DFT results

We ran r²SCAN+U on NiFe<sub>2</sub>SnO<sub>6</sub> (Pnnm, orthorhombic) and found that its theoretical density is 5.75 g/cm^3 and its E<sub>hull</sub> (compound itself excluded from the hull) is 71 meV per atom.
When Zn<sub>2</sub>Be<sub>2</sub>Se<sub>3</sub>S (C2, monoclinic) is calculated with r2SCAN, the atomic volume is 19.0 Å³ per atom.
When SrPtZn<sub>4</sub> (P-6m2, hexagonal) is calculated with r2SCAN, the atomic volume is 18.3 Å³ per atom.
We ran PBEsol+DMFT at 600 K, paramagnetic on Ba<sub>3</sub>Sc<sub>2</sub>GeV<sub>2</sub>AsO<sub>5</sub> (I4mm, tetragonal) (double counting: following, bands: pbesol, kelvin: 600) and found that its E<sub>g</sub> (DMFT, paramagnetic) is 0.0 eV, its long-lived local magnetic moment (DMFT) is 1.64 Bohr magnetons and its instantaneous on-site magnetic moment m<sub>inst</sub> (DMFT) is 2.41 Bohr magnetons.